Computed values

| Compound | System | Method | Remark | Reaction enthalpy ΔH at T = 298 K [eV] |
|---|---|---|---|---|
| the reaction 1/2 [Cu(iPr-amd)]2(g) + 2 Al(CH3)3(g) → CuAl(s) + Al(iPr-amd)(CH3)2(g) + 4 CH3(g) | iPr-amd: N,N'-diisopropylacetamidinate | ωB97M-V with measured sublimation enthalpies and rev-vdW-DF2's formation energy of the solid | this method missed its lab check | 4.55 |
| reaction MoF5(g) + 13/4 SiH2I2(g) → MoSi2(s) + 5/4 SiF4(g) + 13/2 HI(g) | - | CCSD(T) with measured sublimation enthalpies and rev-vdW-DF2's formation energy of the solid | - | -5.77 |
| the reaction Pt(CH2CHCH2)2(g) + 2 CH3CH2I(g) + H2(g) → Pt(s) + 5 C2H4(g) + 2 HI(g) | - | ωB97M-V with measured sublimation enthalpies | this method missed its lab check | 0.82 |
| reaction Rh(hfac)(CO)2(g) + 10 H2O(g) → Rh(s) + 7 CO2(g) + 15/2 H2(g) + 6 HF(g) | hfac: hexafluoroacetylacetonate | ωB97M-V with measured sublimation enthalpies | this method missed its lab check | -0.82 |
| reaction Sc(Me-amd)Cp2(g) + SiH3CH3(g) → ScSi(s) + 5/2 CpH(g) + 3/2 HCN(g) + 9/4 H2(g) + 1/4 N2(g) + CH4(g) | Me-amd: N,N'-dimethylacetamidinate | CCSD(T) with measured sublimation enthalpies and rev-vdW-DF2's formation energy of the solid | - | 4.96 |
| reaction Ru(acac)2(CO)2(g) + Al(C2H5)3(g) → RuAl(s) + 3/2 CHCCCH(g) + 3 C2H4(g) + 6 CO(g) + 7 H2(g) | acac: acetylacetonate | ωB97M-V with measured sublimation enthalpies and rev-vdW-DF2's formation energy of the solid | this method missed its lab check | 13.18 |
| reaction MoCp2Cl2(g) + H2O2(g) → Mo(s) + 5/3 CpH(g) + 5/3 CO(g) + 1/6 O2(g) + 2 HCl(g) | - | ωB97M(2) with measured sublimation enthalpies | the same calculation in ωB97M-V missed its lab check | 0.22 |
| reaction Cu(hfac)(vtms)(g) + 1/2 H2(g) → Cu(s) + Hhfac(g) + vtms(g) | Hhfac: hexafluoroacetylacetone (enol), hfac: hexafluoroacetylacetonate, vtms: vinyltrimethylsilane, SiC5H12 | ωB97M(2) with measured sublimation enthalpies | the same calculation in ωB97M-V missed its lab check | 0.39 |
| reaction Ni(dmap)2(g) + 3 SiH2I2(g) → NiSi(s) + 2 SiI3OCH(CH2N(CH3)2)(CH3)(g) + 3 H2(g) | dmap: 1-dimethylamino-2-propoxide | ωB97M(2) with measured sublimation enthalpies and rev-vdW-DF2's formation energy of the solid | the same calculation in ωB97M-V missed its lab check | -3.11 |
| reaction Co(tmeda)Cl2(g) + 5/2 Al(CH3)2Cl(g) → CoAl(s) + 3/2 AlCl3(g) + 9/2 C2H2(g) + 2 HCN(g) + 10 H2(g) | tmeda: tetramethylethylenediamine | ωB97M(2) with measured sublimation enthalpies and rev-vdW-DF2's formation energy of the solid | the same calculation in ωB97M-V missed its lab check | 14.02 |
| reaction 6 [AlH(CH3)2]2(g) + 1/2 [ScCl3]2(g) → Al3Sc(s) + 6 Al(CH3)3(g) + 3 Al(CH3)2Cl(g) + 6 H2(g) | - | ωB97M(2) with measured sublimation enthalpies and rev-vdW-DF2's formation energy of the solid | the same calculation in ωB97M-V missed its lab check | 3.49 |
| reaction Ir(CH2CHCH2)(CO)3(g) + 6 N2O(g) → Ir(s) + 3 CO2(g) + 3 CO(g) + 5/2 H2(g) + 6 N2(g) | - | ωB97M(2) with measured sublimation enthalpies | the same calculation in ωB97M-V missed its lab check | -16.11 |